When CrB-type vanadium monoboride (+2.4% (100) biaxial strain) is calculated with AM05 (remark: without LO-TO splitting), the top zone-centre optical mode is 753 cm⁻¹. We ran PET-MAD-S 1.6 (machine-learned potential) on KTlPb₂Cl₆ (R3, No. 146) and found that its atomic volume is 33.6 Å³/atom. We ran DFT (PBEsol) on tetragonal tungsten trioxide (P4/nmm, No. 129) and found that its lowest q = 0 optical phonon frequency ν_opt (minus sign if imaginary) is -170.4 cm⁻¹. We ran RS-DDH+SOC on La2Sc3In2N7 (R3m) and found that its calculated minimum direct band gap is 1.584 eV. When NbReSeTe₃ (P3m1, No. 156) is calculated with vdW-DF-C09, the density of states N(E) averaged over approximately E_F ± 0.2 eV is 0.811 states/eV per atom. We ran evGW0@r²SCAN on HfZr₂TiO₈ (Pm, No. 6) (+3% (001) biaxial strain) and found that its calculated energy band gap is 6.13 eV. When cobalt phosphoselenide (P2₁3, No. 198) is calculated with vdW-DF2, the formation energy is -0.25 eV atom⁻¹. We ran OFR2 on In4Co4BiSb3 (P-43m) (+2% uniaxial strain along [110], other dimensions held) and found that its density of states N(E) averaged over approximately E_F ± 0.4 eV is 0.810 states/eV per atom. We ran HSE06 hybrid DFT on Ta6MoW3 (Amm2) and found that its formation energy is -0.11 eV atom⁻¹. When CaMgSbI (R3̄m, No. 166) is calculated with HSE06+D3, the unit-cell edge length a is 4.606 Å, the c is 43.86 Å, the mass density is 3.871 g cm⁻³ and the mean distance to the closest neighbouring atom is 2.988 Å. We ran r²SCAN+rVV10 on tritin tetroxide (P2₁/c, No. 14) (+3.6% (100) biaxial strain) and found that its lowest q = 0 optical phonon frequency ν_opt (minus sign if imaginary) is 76.53 cm⁻¹. When MgZn₃Se₃Te (Pmm2, No. 25) is calculated with HISS, the calculated minimum direct band gap is 2.606 eV and the direction-averaged hole mass m_h (harmonic mean) is 0.374 m0. We ran r2SCAN meta-GGA on Ag₄C₂S₃O₃ (Pm, No. 6) and found that its calculated energy band gap is 1.80 eV. We ran PET-OMat-S (machine-learned potential) on CrC4 (Pnnm) (on the lattice of CrB4) and found that its highest Gamma-point phonon wavenumber of the calculated cell is 1359 cm⁻¹. We ran DFT (PBEsol) on Rb5NaC2O6F2 (Pm) and found that its lowest q = 0 optical phonon frequency ν_opt (minus sign if imaginary) is -84.67 cm⁻¹, its ε_∞ (isotropic average) is 2.355 and its direction-averaged n(0) is 1.534. We ran r2SCAN meta-GGA on LuAuO (P4/nmm, No. 129) and found that its calculated energy band gap is 0.00 eV. When VCr₂ (I4/mmm, No. 139) is calculated with r²SCAN+SOC, the density of states N(E) averaged over approximately E_F ± 0.2 eV is 0.492 states/eV per atom. When ZnHgTi₂O₆ (R3, No. 146) is calculated with DFT (PBEsol), the atomic volume is 11.1 Å³/atom. When Sr₄Mn₄SnGe₃ (I4mm, No. 107) is calculated with PBEsol+DMFT (remark: not the ground state), the largest long-lived d-shell local moment in the paramagnetic state is 3.327 μB and the largest instantaneous d-shell moment m_inst is 3.508 μB. We ran PET-MAD-S 1.6 (machine-learned potential) on AlBP₂ (P4̄m2, No. 115) (uniaxial [110] strain of -0.5%) and found that its atomic volume is 15.7 Å³/atom. We ran DFT (PBEsol) on ScV₂N₂ (Immm, No. 71) and found that its formation energy is -1.41 eV atom⁻¹. When TiW₂CN₂ (P3m1, No. 156) is calculated with PBEsol+DMFT, the largest long-lived d-shell local moment in the paramagnetic state is 0.148 μB, the largest instantaneous d-shell moment m_inst is 1.498 μB and the quasiparticle mass renormalization is 1.133. When Bi3SbSSeTe4 (Cm) is calculated with r²SCAN+D3(BJ), the conduction-band effective mass is 0.26 m0. When TiW3CN3 (Pmm2) is calculated with DFT (PBEsol), the atomic volume is 9.9 Å³/atom. We ran rVV10+SOC on Cu₂WBr₆ (R3̄, No. 148) (remark: doubtful: a missing or small moment may come from starting with too little spin, or none) and found that its density of states N(E) averaged over approximately E_F ± 0.2 eV is 0.831 states/eV per atom and its highest spin moment of any atom is 0.000 μB. When BeHg₂ZnS₄ (P3m1, No. 156) is calculated with r2SCAN meta-GGA, the direction-averaged hole mass m_h (harmonic mean) is 0.362 m0. When L12 NbRh₃ is calculated with optPBE-vdW, the density of states N(E) averaged over approximately E_F ± 0.2 eV is 0.607 states/eV per atom and the mean Fermi velocity ⟨v_F⟩ is 5.057 10⁵ m/s. When RbK₄AgSb₂ (R3̄m, No. 166) is calculated with DFT (PBEsol) (remark: without LO-TO splitting), the top zone-centre optical mode is 190 cm⁻¹. When NbNiSi₂ (P4/nmm, No. 129) is calculated with optB86b-vdW (remark: doubtful: it includes the strain energy of another functional's geometry), the formation energy is -0.57 eV atom⁻¹. When NaLiCuPS₄ (I4̄, No. 82) (-1.6% (001) biaxial strain) is calculated with r2SCAN meta-GGA, the E_strained − E_unstrained is 1.299 meV/atom and the average of the two in-plane principal stresses (tension taken as positive) is -0.676 GPa. When digallium pentatelluride (I4/m, No. 87) (uniaxial [100] strain of +1.5%) is calculated with MACE-MPA-0 (machine-learned potential), the E_strained − E_unstrained is 0.711 meV/atom and the uniaxial stress (+ tensile, − compressive) is 0.453 GPa. When Ti₃C₂N (P3̄m1, No. 164) (+2.4% strain along [11̄00], no Poisson relaxation) is calculated with mBEEF, the density of states N(E) averaged over approximately E_F ± 0.2 eV is 0.225 states/eV per atom.